Calculations on a neutral Au vacancy in Ni3Au2CuSn6 in P-3m1 (36-atom cell, from the pure elements) with HSE06 (remark: doubtful: it includes the strain energy of another functional's geometry) yield a formation energy of 1.20 eV. Calculations on Y2PdGa in No. 11 with PBEsol yield a density of states within about 0.4 eV of the Fermi level of 0.673 states/eV per atom. Calculations on the (110) surface of Hf3TaNi2 in Fmm2 (4.4 Å film) with HSE06 yield a density of states within about 0.2 eV of the Fermi level of 0.953 states/eV per atom. With HSE06, we obtain for the (110) surface of CsVCl6 in No. 216 (film thickness 7.1 Å) a computed band gap of 2.22 eV. Calculations on neutral Cu_i in CaCu2Zn9 in No. 191 (supercell size: 36 atoms, reference: pure elements) with HSE06 (remark: doubtful: it includes the strain energy of another functional's geometry) yield a formation energy of 0.90 eV. Calculations on Ag2ZnCl4 in No. 82 with r²SCAN (remark: doubtful) yield a lattice constant c of 10.96 Å. Calculations on Y2Pt2Ga in P4/mbm with r²SCAN yield a density of states within about 0.4 eV of the Fermi level of 0.616 states/eV per atom. Calculations on a neutral Ta-on-Ti antisite in Hf2TiTaN in P4/mmm (30-atom cell, from the pure elements) with PBEsol yield a formation energy of 0.51 eV. With PBEsol, we obtain for a (10-10) slab of La2Pd6Al (slab thickness of about 10 Å, indexed in the ordered cell, La atoms nearest the surface replaced with Ce) a magnetic moment of 0.11 μB/atom. With r²SCAN, we obtain for neutral Nb_Ni in NbNi2Si2 in No. 139 (simulation box of 25 atoms) a mean outward shift of the defect site's first shell of neighbours of 0.197 Å and a largest shift of a host atom of 0.197 Å. With r²SCAN+D3(BJ), we obtain for MgAgZn2 in I-4m2 a volume of 15.6 Å³/atom. Calculations on S_Se (site 3 of 4) in HfZr2TaSe8 in No. 10 (site fraction 1/16) with r²SCAN (remark: doubtful: it includes the strain energy of another functional's geometry) yield a substitution energy of -0.33 eV. With r²SCAN, we obtain for Na substituting for Pb (site 1 of 4) in Pb4Sn2Se5Te in P3m1 (1 in 12) (remark: doubtful) a substitution energy of -0.75 eV. Calculations on the (110) surface of KTlCl2 in Fm-3m (5.3 Å film) with HSE06 yield a computed band gap of 4.99 eV. With PBEsol, we obtain for SiGe3O8 in No. 18 a hole mass (harmonic mean over directions) of 2.923 m_e and an energy of mixing from SiO2 and GeO2 in the P212121 structure of 9.467 meV/atom. With PET-OMat-S (machine-learned potential), we obtain for the (100) surface of TaFeSi in Pnma (9.2 Å film) a surface energy of 3.00 J/m2. With HSE06, we obtain for NpH3 in No. 164 a density of states within about 0.4 eV of the Fermi level of 0.184 states/eV per atom and a largest spin moment on one atom of 2.801 μB. Calculations on BaSr3Si8 in No. 164 with HSE06 yield a density of states within about 0.4 eV of the Fermi level of 0.148 states/eV per atom. With r²SCAN, we obtain for the (100) surface of ScFe4P2 in P42/mnm (10.2 Å film) a magnetic moment of 1.13 μB/atom. Calculations on the (100) surface of Np2Pt2In in P4/mbm (3.8 Å film) with vdW-DF2 (remark: not the ground state) yield a magnetic moment of 1.68 μB/atom. Calculations on In6Sn in R-3 with PBEsol yield a computed band gap of 0.00 eV. Calculations on the (010) surface of AgTeI in No. 12 (film thickness 10.5 Å) with HSE06 yield a work function of 5.79 eV. Calculations on the (110) surface of Hg2As3Br in No. 15 (film thickness 12.1 Å) with r²SCAN yield an ionization potential of 5.76 eV. With BEEF-vdW, we obtain for a (110) slab of MoNi2Zn (~7 Å thick) a work function of 4.63 eV.